Formula & Symmetry & Case & Functional & Remark & Result \\
\hline
β-Si$_{3}$N$_{4}$(0001) surface with 6.0 NH$_{2}$/nm² and 6.0 NH/nm² & - & reaction N-H* + Hf(NEtMe)4 → N-Hf(NEtMe)3* + HNEtMe (first ligand exchange), 1.50 nm² cell & transition-state theory on HSE06-D3(BJ)//r2SCAN+rVV10 & r2SCAN+rVV10 missed its lab check on barriers & lg(k/s⁻¹), adsorbed state → TS, at 100 °C 1.6; lg(k/s⁻¹), adsorbed state → TS, at 200 °C 3.8; lg(k/s⁻¹), adsorbed state → TS, at 300 °C 5.2; lg(k/s⁻¹), adsorbed state → TS, at 400 °C 6.2 \\
Dy-substituted GaN in the rocksalt structure (Dy cation-site fraction 33.3%) & - & stress-free, one quasi-random Ga32Dy16N48 cell & DFT-PBEsol & the same calculation in r2SCAN+rVV10 missed its lab check & energy relative to the wurtzite-type (B4) structure 402.3 meV per formula unit \\
In-Ga-Zn oxide (amorphous, 2:3:1 metal atomic ratio) & - & O atom (bonded to 2 In and 1 Ga; 3.78 Å from the defect) at interstitial H (charge -1; as a hydroxyl; nearest metals Ga at 2.5 Å, Ga at 2.7 Å, In at 2.8 Å, In at 3.0 Å and Ga at 3.2 Å) & DFT-r2SCAN & not checked against measurements; a learned potential made the glass; it may ionize in a larger cell; metals trap two of the electrons, and in HSE06 such forms are almost never as stable as charge +1; without the cell's charged background, about 0.2 eV higher per unit of positive charge; with the core hole its sign may differ & initial-state O 1s core-level shift (CLS) from the mean O binding energy in the defect-free film -0.07 eV; initial-state contribution to the O 1s binding energy shift, referenced to the same atom with no defect present -0.10 eV \\
single-atom Zn on a suspended graphene monolayer with a 21.8° misorientation tilt grain boundary built from pentagons and heptagons & - & - & rev-vdW-DF2 on r2SCAN+rVV10 geometries & the same calculation in r2SCAN+rVV10 missed its lab check & binding energy at the global-minimum site with respect to the free atom, positive if bound 0.13 eV; E$_{TS}$ − E$_{free}$ atom for penetration through the sheet 7.04 eV; most favourable site energy, adatom on the perfect sheet taken as zero 0.00 eV; saddle-point energy for permeation through the sheet, relative to an adatom on the pristine sheet 7.16 eV \\
monoclinic ZrO2 & P21/c & Re on Zr's site, net spin 1 μB at charge -4 and 0 μB at charge -5 & DD-r2SCAN & one charge is never the lowest (negative U) & total mass-weighted distortion ΔQ (-4/-5) 1.90 amu^½ Å; peak atomic displacement for the -4/-5 charge-state pair 0.12 Å \\
polar orthorhombic (Pca21) Hf$_{0.5}$Zr$_{0.5}$O$_{2}$ with La on 6.25% of the cation sites and compensating vacancies on 1.56% of the O sites & - & stress-free, one quasi-random Hf15Zr15La2O63 cell, single domain, axis 1 the long one and 3 along the polarization as counted from fluorite & DFT (LDA) & not checked against measurements & e$_{33}$ -1.66 C/m²; e$_{31}$ -1.18 C/m²; e$_{32}$ -1.58 C/m²; e$_{15}$ -0.18 C/m²; e$_{24}$ 0.69 C/m² \\
AlN (aluminum nitride) & - & H$_{i}$–Mg$_{Al}$ pair, in its lowest form at each charge & DFT-HSE06 & the pair may not be bound; not checked against measurements & relaxation volume in charge state -2 with the Fermi level at the valence band maximum 9.4 Å^3; Ω$_{rel}$ for q = -2 with E$_{F}$ at the conduction-band minimum -4.6 Å^3; linear strain dependence of the formation energy under in-plane biaxial tension on (001), defect charge -2, Fermi level pinned at the valence band edge -367 meV/%; strain derivative of the defect formation energy for uniaxial stress along [100] (tensile strain positive), charge state -2, E$_{F}$ at the VBM, minimum over defect orientations -135 meV/%; strain coefficient of the formation energy (tension positive) for uniaxial loading along [100] with free lateral relaxation, most positive over orientations, charge -2, Fermi level at E$_{V}$ -128 meV/% \\
clean Mo(110) surface & - & reaction MoCl5 → MoCl5* (between the inhibitors) at a full inhibitor layer of butanal (bound by butanal → C4H7O* + ½ H2; 5.9 per nm²), less one molecule per cell,, 1.54 nm² cell & rev-vdW-DF2//r2SCAN+rVV10 & not checked against measurements; the inhibitors move aside, over an unknown barrier; the top may be a constrained point on the way into the layer & E$_{TS}$ − E(separated reactants) -0.99 eV \\
TaN & P-6m2 & Ti migration by the interstitial mechanism & RPBE on r2SCAN geometries & not checked against measurements; a lower path may be missing & migration energy in the (001) plane 2.47 eV; upper limit on the migration energy for diffusion in all three dimensions 2.84 eV; dissolution energy of Ti at the rate-limiting saddle point (reference: bulk titanium) 12.70 eV \\
the gas-phase dissociative ionization e⁻ + RhCl(NH2) → RhCl⁺ + NH2 + 2 e⁻ & - & - & PBE0-D3(BJ)//ωB97X-D3(BJ) & not checked against measurements; a ground state's spin is unsure & 0 K thermochemical threshold energy 11.34 eV \\
tetragonal HfO$_{2}$:Ce (P42/nmc, Ce at 9.38% of cations) & - & stress-free, one quasi-random Hf29Ce3O64 cell & DFT-HSE06 & not checked against measurements & calculated E$_{g}$ (counting any defect levels) 4.2 eV \\
isolated neutral Ca–Ga atom pair & - & lowest electronic state found, classical scattering by the repulsive part of the potential, by centre-of-mass energy & scalar-relativistic MP2 & not checked against measurements & momentum-transfer cross section at 100 eV 3.70 Å²; momentum-transfer cross section at 300 eV 2.12 Å²; momentum-transfer cross section at 1000 eV 1.06 Å²; momentum-transfer cross section at 3000 eV 0.533 Å² \\
amorphous HfO2 with 6.7 OH per nm² & - & reaction O-H* + HfCpCl3 → O-HfCl3* + CpH (HfCpCl3 = trichloro(cyclopentadienyl)hafnium) at a full inhibitor layer of bis(dimethylamino)dimethylsilane (bound by SiMe2(NMe2)2 + H* → SiC4H12N* + C2H7N; 1.7 per nm²), 1.19 nm² cell, gas at 10 Pa & transition-state theory on HSE06-D3(BJ)//r2SCAN+rVV10 & not checked against measurements; one patch of a glass that a learned potential made; with estimated vibrations & decadic logarithm of the rate coefficient in s⁻¹ for reaction out of the adsorbed state at 250 °C 0.0 \\
Si(111), with one H on each top Si atom & - & etch step (*Si)Si(OH)3 + H2O(g) → *SiH + Si(OH)4(g) (H2O breaking the last Si-Si back bond; once the site has reacted with 2 H2O), 1.15 nm² cell & transition-state theory on RPBE//r2SCAN+rVV10 & r2SCAN+rVV10 missed its lab check on barriers & log10 of the reaction rate per free site in s⁻¹ from the gas phase at 1 Torr and 25 °C -20.6; log10 of the reaction rate per free site in s⁻¹ from the gas phase at 1 Torr and 250 °C -11.2; log10 of the reaction rate per free site in s⁻¹ from the gas phase at 1 Torr and 600 °C -6.2; log₁₀[k(25 °C)/s⁻¹] for reaction from the adsorbed complex -12.6 \\
the gas-phase dissociation LuCl3 → LuCl2 + Cl & - & - & CCSD(T)//ωB97X-D3(BJ) & not checked against measurements & dissociation energy at 0 K 5.16 eV \\
clean Ru(10$\bar{1}$0) surface & - & reaction MoO2Cl2 → MoO2Cl* + Cl*, 0.92 nm² cell, gas at 10 Pa & transition-state theory on optB88-vdW//r2SCAN+rVV10 & r2SCAN+rVV10 missed its lab check on sticking probabilities; its electronic state is in doubt; no saddle was found; r2SCAN+rVV10's magnetism here may be an artefact; the path is probably at a poor site & log10 of the forward turnover frequency in s⁻¹ at 250 °C, neglecting the reverse reaction 4.2 \\
amorphous Ga-Zn-O with Ga:Zn = 1:2 & - & Ga atom (bonded to 4 O; 3.72 Å from the defect) at interstitial H (charge +1; as a hydroxyl; nearest metals Zn at 2.5 Å, Zn at 2.5 Å, Zn at 2.7 Å, Zn at 2.9 Å and Zn at 3.2 Å) & HSE06 on r2SCAN geometries & such values missed their lab check; a learned potential made the glass; includes a lasting rearrangement of the glass; the sign means little, as η is near 1 & ⁷¹Ga NMR quadrupolar coupling parameter C_Q 17.2 MHz \\
loss of one I atom from adsorbed SiHI$_{2}$ to the surface, forming SiHI* and I*, on Si-terminated NbSi$_{2}$(10$\bar{1}$2) & - & - & optB88-vdW//rev-vdW-DF2 & the same calculation in rev-vdW-DF2 missed its lab check; no saddle, as the path falls straight to the products & maximum energy along the proposed reaction path, relative to the adsorbed reactant 0.10 eV \\
WBr4 adsorbed on Si-terminated tetragonal WSi2(112) & - & - & rev-vdW-DF2 & this method missed its lab check; the surface itself rearranges & adsorption energy, with more negative values meaning stronger binding -3.27 eV; formation energy (reference species: W(s), HBr(g), H$_{2}$(g)) -3.36 eV \\
Al atom dissolved interstitially in amorphous Ru$_{80}$P$_{20}$ & - & relaxed from the largest voids, mean over sites & PBEsol on r2SCAN geometries & not checked against measurements; a learned potential made the glass; other atoms move most in some hops & solution energy at the easiest hop's saddle against bulk Al 0.71 eV \\
a vacancy of W beside an adatom of H in free-standing monolayer 2H-WSe2 & - & - & DFT-HSE06 & the spin is unsure; may be a broken-symmetry spin state; such sites, shapes and spins missed their lab check & total magnetic moment (spin only) in charge state -1 0.0 Bohr magnetons \\
low-cristobalite SiO$_{2}$ (101) facet terminated by single silanols at 4.9/nm² & - & C atom (in C3H9AlNO; bonded to 3 H and C; one of 2 alike) of the adsorbed product of the step O-AlMe(OiPr)* + NH3 → O-Al(NH2)(OiPr)* + CH4 (earlier: AlMe2(OiPr) monomer binds at O-H and loses Me as CH4), coverage 0.61 per nm² & r2SCAN+rVV10 & the product may have lower forms & bond distance R(C–H) 1.09 Å; C-C bond distance 1.52 Å; height h above the top non-H atom of the adsorbate-free slab 1.5 Å \\
GaN (gallium nitride) & P6$_{3}$mc & ordered substitutional alloy with Si occupying 1/8 of the N sites, wurtzite structure, neutral Ga8N7Si cell of symmetry P3m1, in tension along [0001], other stresses relaxed & DFT-r2SCAN & - & volumetric strain at a tensile strain of 10% 6.9 %; volumetric strain at a tensile strain of 10.3% 7.1 %; volumetric strain at a tensile strain of 12.5% 9.9 % \\
In-Ga-Zn oxide (amorphous, 5:1:6 metal atomic ratio) & - & O atom (bonded to 2 In and 1 Zn; 3.00 Å from the defect) at interstitial H (charge +1; as a hydroxyl; nearest metals Zn at 2.6 Å, In at 2.7 Å, In at 2.7 Å, In at 2.9 Å and Zn at 2.9 Å) & HSE06 on r2SCAN geometries & such values missed their lab check; a learned potential made the glass & C_Q(¹⁷O) 4.30 MHz \\
perovskite-structured NaTaO$_{3}$ & - & (001) film at -1% biaxial strain, space group Pnma, pseudocubic axes a ≤ b, single domain at 0 K and fixed strain & DFT (LDA) & the same calculation in r2SCAN+rVV10 missed its lab check; the soft mode is very sensitive to the pseudopotentials & secant permittivity along the film normal between ±1 MV/cm 138; P(1 MV/cm) − P(0) along the film normal 12.09 μC/cm2; stored energy density U (E = 1 MV/cm, out of plane) 5.46 J/cm³ \\
reaction [Ni(H$_{2}$O)$_{6}$]²⁺ + C$_{4}$H$_{5}$NO$_{4}$²⁻ ⇌ [Ni(C$_{4}$H$_{5}$NO$_{4}$)(H$_{2}$O)$_{3}$] + 3 H$_{2}$O in aqueous solution & - & ligand, in any protonation state: L-aspartate & r2SCAN-D4/SMD//B3LYP-D4 with 12 explicit outer waters & the same calculation in ωB97M-V/SMD missed its lab check; the method's mean absolute error on like measurements is 1.9 log units & log K for binding at 25 °C 15.4 \\
polar orthorhombic (Pca21) ZrO$_{2}$ with Mg on 6.25% of the cation sites and compensating vacancies on 3.12% of the O sites & - & stress-free, one quasi-random Zr30Mg2O62 cell, uniform polarization reversal with oxygen crossing the cation planes, through Pbcm & r2SCAN+rVV10 & this method missed its lab check; real films switch at far lower fields & ideal coercive field from the steepest point of the switching energy profile, forward 19.9 MV/cm; theoretical intrinsic coercivity from the steepest slope of the polarization-reversal path, backward 12.6 MV/cm \\
the reaction Al(CH3)2BrCl* → Al(CH3)2Cl* + Br* on Al-terminated Al3Ti(110) & - & - & harmonic transition-state theory on RPBE//rev-vdW-DF2 & - & 200 °C forward rate constant, log10(k/s⁻¹) 6.3; 300 °C forward rate constant, log10(k/s⁻¹) 7.5; 400 °C forward rate constant, log10(k/s⁻¹) 8.2 \\
Ni(tmeda)Cl2 adsorbed on Ni(111) & - & tmeda: tetramethylethylenediamine & optB88-vdW//rev-vdW-DF2 & the same calculation in rev-vdW-DF2 missed its lab check on binding energies; some starts fell apart, so it may be short-lived & harmonic Gibbs free energy of adsorption at 10 Pa and 200 °C -1.08 eV; harmonic Gibbs free energy of adsorption at 10 Pa and 300 °C -0.83 eV; harmonic Gibbs free energy of adsorption at 10 Pa and 400 °C -0.57 eV \\
molybdenum atom replacing platinum in a free-standing 1T-PtSe$_{2}$ monolayer & - & - & r2SCAN+rVV10 & a lower bound, as the guest's own compounds aren't counted; not checked against measurements & defect formation energy in the neutral charge state, Pt-rich limit, bulk bcc Mo as the Mo reservoir 0.62 eV; defect formation energy in the neutral charge state, Se-rich limit, bulk bcc Mo as the Mo reservoir -0.44 eV \\
gaseous WHF2⁺ & - & triplet, cation of: difluorohydridotungsten & ωB97M-V//ωB97X-D3(BJ) & the singlet is spin-contaminated, so the true gap is probably about twice this & singlet energy relative to the triplet (without ZPE) 0.34 eV \\
protolytic equilibrium [NbOCl$_{2}$(OH)(H$_{2}$O)$_{2}$] ⇌ [NbOCl$_{2}$(OH)$_{2}$(H$_{2}$O)]⁻ + H⁺ in aqueous medium & - & - & PBE0-D3(BJ)/SMD//B3LYP-D4 with 12 explicit outer waters & the same calculation in ωB97M-V/SMD missed its lab check; the method's mean absolute error on like measurements is 2.2 log units & ionisation constant pKa at 25 °C 2.3 \\